DFT results

r2SCAN+SOC gives LaPdSi (P-6m2, No. 187) a calculated bandgap of 0.00 eV. GW (G₀W₀@r2SCAN) gives LaGeN2F (Cmcm, No. 63) (uniaxial ε_[100] = -2.4%, ε⊥ = 0) a calculated bandgap of 2.85 eV. DFT-LDA gives Y4Al3GaO12 (P-1, No. 2) a calculated bandgap of 5.72 eV. HSE predicts that OsCuAl (P4/nmm) has a calculated bandgap of 0.00 eV.